Compound & Space group & Functional & Result \\
\hline
ZnB2S4 & I-4 & r2SCANh & magnetic moment per atom 0.00 μ_B/atom \\
KMn$_{4}$PCl$_{6}$ & F-43m & r2SCAN+U & E$_{f}$ -1.39 eV/atom \\